First-principles data

| Formula | Case | Theory | Result |
|---|---|---|---|
| hexagonal gallium(III) nitride | nearest-neighbor Sn(Ga)–v(N) pair, charge +1, spin 1/2, about C1 symmetry, nucleus: Ga with 3 N at 1.90 to 1.93 Å, 3.24 Å from the atom with the most spin | DD-PBE0 on HSE06 geometries | e²qQ/h for ⁶⁹Ga 58.5 MHz; atomic spin population (Voronoi partitioning) 0.136 electrons |
| monoclinic gallia | nearest-neighbor Be(Ga)–Zr(Ga) pair, charge +1, spin 1/2, on the Ga site with 4 O at a mean 1.84 Å and the Ga site with 6 O at a mean 2.00 Å, about C1 symmetry, nucleus: Ga with 4 O at 1.83 to 1.88 Å, 3.35 Å from the atom with the most spin | HSE06 hybrid DFT | e²qQ/h for ⁶⁹Ga 21.8 MHz; η 0.21; atomic spin population (Voronoi partitioning) 0.000 electrons |